{"formula": "CoFeMn2", "sg": "No. 25", "xc": "LAK", "remark": "doubtful", "density of states within about 0.2 eV of the Fermi energy [states/eV per atom]": 1.089, "average Fermi velocity [10⁵ m/s]": 2.788}
{"formula": "ordered Sn0.25Si0.75", "sg": "No. 160", "xc": "optB88-vdW", "cell volume per atom [A^3/atom]": 24.0}
{"formula": "TiNb3O8", "sg": "No. 215", "case": "on the lattice of Hf3TiO8", "xc": "GGA-PBEsol", "calculated Eg [eV]": 0.00}
{"formula": "Sb2RuFeO6", "sg": "No. 12", "case": "at 10 GPa", "xc": "GGA-PBE", "cell volume per atom [A^3/atom]": 11.6}
{"formula": "MnFePt6", "sg": "P4/mmm", "xc": "SCAN", "density of states within about 0.2 eV of the Fermi energy [states/eV per atom]": 0.620, "spin polarization near the Fermi level [%]": 12.44, "max. atomic spin moment ms [μB]": 4.052}
{"formula": "Hg2CuTi-type CoTi2Si", "case": "+1% biaxial strain in the (001) plane", "xc": "DFT-LDA", "max. atomic spin moment ms [μB]": 1.230, "strain energy Es [meV atom⁻¹]": 2.020, "mean in-plane normal stress in the tension-positive convention [GPa]": 2.518}
{"formula": "MgSnN2", "sg": "P3m1", "case": "on the lattice of MgGeN2", "xc": "PBE+D3(BJ)", "bulk modulus [GPa]": 221}
{"formula": "rocksalt HfN", "sg": "No. 225", "xc": "GGA-PBE", "volumetric mass density [g/cm3]": 13.63, "average nearest-neighbor distance [Å]": 2.272, "length of lattice vector a [Å]": 4.544, "Hf-site bond length averaged over the 6 nearest neighbours [Å]": 2.272, "observed": "density 14.1 g/cm³, a = 4.53 Å (cF8, powder, made by milling Hf in nitrogen)"}
{"formula": "HgCuAgI4", "sg": "No. 16", "xc": "PET-MAD-S 1.6 (machine-learned potential)", "bulk modulus [GPa]": 18}
{"formula": "AgCuCl2", "sg": "R3m", "xc": "GGA-PBEsol", "hole conductivity effective mass (directional harmonic mean) [m_0]": 0.940, "single-crystal elastic constant C11 [GPa]": 45.55, "single-crystal elastic constant C12 [GPa]": 39.56, "single-crystal elastic constant C13 [GPa]": 47.74, "single-crystal elastic constant C33 [GPa]": 82.50}
{"formula": "tetragonal ZrSrO3", "sg": "No. 140", "xc": "r²SCAN+rVV10", "remark": "doubtful: it includes the strain energy of another functional's geometry", "energy relative to the Pnma phase [meV atom⁻¹]": 9.55}
{"formula": "In2Sc2YN5", "sg": "No. 71", "case": "-1% biaxial strain in the (100) plane", "xc": "GGA-PBE", "calculated lowest direct band-gap energy E_dir [eV]": 1.342}
{"formula": "In3BiO6", "sg": "No. 146", "case": "+1% biaxial strain in the (0001) plane", "xc": "GGA-PBEsol", "hole conductivity effective mass (directional harmonic mean) [m_0]": 2.266, "strain energy Es [meV atom⁻¹]": 2.093, "mean in-plane normal stress in the tension-positive convention [GPa]": 2.625}
{"formula": "Mg2H2O3", "case": "2D slab, +3% biaxial strain in its plane", "xc": "DFT-LDA", "min. optical phonon freq. at Γ (imag. as negative) [1/cm]": 135.1}
{"formula": "ordered Ge0.5Si0.5O2", "sg": "No. 65", "case": "at 3 GPa", "xc": "GGA-PBEsol", "cell volume per atom [A^3/atom]": 8.5}
{"formula": "Mg2InAl3O8", "sg": "Cm", "xc": "HSE06@PBE", "calculated Eg [eV]": 4.70}